Simulation summary

According to rev-vdW-DF2//r2SCAN+rVV10, the reaction O-H* + ZrCp(NMe2)3 → O-Zr(C5H5)(NMe2)2* + HNMe2 (ZrCp(NMe2)3 = (cyclopentadienyl)tris(dimethylamido)zirconium) at a full inhibitor layer of butanethiol (bound by BuSH + OH* → C4H9S* + H2O; 3.3 per nm²), less one molecule per cell, on amorphous HfO2 with 6.7 OH per nm² (1.19 nm² cell) (remark: not checked against measurements; an unconfirmed saddle; one patch of a glass that a learned potential made) has a transition-state energy (relative to the separated reactants) of -0.43 eV and an activation barrier (from the adsorbed state) of 0.48 eV.